Simulation summary

With r2SCAN+rVV10, we obtain for K2Hg2Bi [Immm] a quadrupole coupling size (Hg) of 362 MHz and a highest NQR line (Hg) of 182 MHz.
Calculations on SrIr4P3 [P4/mmm, No. 123] with r²SCAN yield a quadrupole coupling size (Ir) of 146 MHz and a highest NQR line (Ir) of 76.7 MHz.
With r²SCAN, we obtain for pyrochlore Bi2Ir2O7 a quadrupole coupling size (Ir) of 266 MHz and a highest NQR line (Ir) of 133 MHz.
Calculations on Li2Ba3TaO6 [P-3m1, No. 164] with r²SCAN yield a quadrupole coupling size (Ta) of 469 MHz, a highest NQR line (Ta) of 101 MHz, a field gradient Vzz (O) of -1.25 ×10²¹ V/m², a field gradient's asymmetry (O) of 0.61, a quadrupole coupling size (O) of 0.775 MHz and a highest NQR line (O) of 0.219 MHz.
With r²SCAN, we obtain for La2Au2Zn [P4/mbm, No. 127] a quadrupole coupling size (Au) of 293 MHz and a highest NQR line (Au) of 147 MHz.
With r2SCAN+rVV10, we obtain for RbHgAsCl6 [P312, No. 149] a quadrupole coupling size (Hg) of 26.6 MHz and a highest NQR line (Hg) of 13.3 MHz.
Calculations on MgHgI3 [C2/m, No. 12] with r2SCAN+rVV10 yield a quadrupole coupling size (Hg) of 285 MHz and a highest NQR line (Hg) of 151 MHz.
With r²SCAN, we obtain for BaIrH5 [Pna2_1, No. 33] a quadrupole coupling size (Ir) of 561 MHz and a highest NQR line (Ir) of 283 MHz.